First-principles data

Q: What does r2SCAN give for tetragonal TiRh₃Ga₂ (P4/mmm)?
A: The optical reflectivity R at 450 nm is 47 %, the optical reflectivity R at 550 nm is 51 %, the optical reflectivity R at 633 nm is 52 % and the optical reflectivity R at 650 nm is 53 %.

Task: estimate the r2SCAN+rVV10 result for orthorhombic Rb₂Te₃ (Immm).
Answer: distance to the convex hull 0.0 meV atom⁻¹, cohesive energy 2.71 eV atom⁻¹, mass per unit volume 4.71 g cm⁻³ and heat of formation with spin-orbit effects included -0.865 eV atom⁻¹